Calculated properties

Compound & Case & Functional & Remark & Adsorption energy for molecular (undissociated) adsorption, negative if favourable [eV] \\
\hline
amorphous SiO$_2$ film surface with an areal OH density of 4.1/nm² & dicarbonyl(methylcyclopentadienyl)(nitrosyl)molybdenum adsorbed on a full inhibitor layer of acetic acid (bound by AcOH + OH* → C2H3O2* + H2O; 3.4 per nm²), 1.45 nm² cell & HSE06-D3(BJ)//r²SCAN+rVV10 & not checked against measurements; one patch of a glass that a learned potential made; the slab has a lower form & -0.76 \\
non-crystalline HfO$_2$ with an areal fluorine density of 6.7 atoms nm⁻² & tetrakis(dimethylamido)hafnium adsorbed, 1.19 nm² cell & r²SCAN+rVV10 & not checked against measurements; one patch of a glass that a learned potential made; the slab has a lower form & -2.92 \\
Ru(0001) + (2×2)-O_hcp at θ = 1/4 & MoCl5 adsorbed on a full inhibitor layer of aniline (bound by aniline → C6H6N* + ½ H2; 4.0 per nm²), 1.76 nm² cell & rev-vdW-DF2//r²SCAN+rVV10 & not checked against measurements; the adsorbed precursor is ionized, so this holds only at about one per cell & -1.29 \\
bare (110) face of copper & HfCl4 adsorbed on a full inhibitor layer of butanethiol (bound by BuSH → C4H9S* + ½ H2; 5.6 per nm²), less one molecule per cell,, 1.08 nm² cell & r²SCAN+rVV10 & not checked against measurements & -0.49 \\
bare TiN(100) & hydridodimethylaluminium adsorbed on a full inhibitor layer of butanethiol (bound by BuSH → C4H9S* + ½ H2; 5.6 per nm²), less one molecule per cell,, 1.78 nm² cell & optB88-vdW//r²SCAN+rVV10 & not checked against measurements; the reference layer relaxed to a lower form & -1.10 \\
bare (110) face of tungsten & HfI4 adsorbed on a full inhibitor layer of aniline (bound by aniline → C6H6N* + ½ H2; 2.7 per nm²), 1.48 nm² cell & rev-vdW-DF2//r²SCAN+rVV10 & not checked against measurements & -0.75 \\